First-principles data

[DFT-PBEsol] Ag4PdAuSn2 (Pm): mean distance from the Au site to its 12 nearest neighbours = 2.931 Å
[DFT-PBEsol] Au2Ga2SbBi3 (Pm, no. 6): mean distance from the Au site to its 12 nearest neighbours = 3.235 Å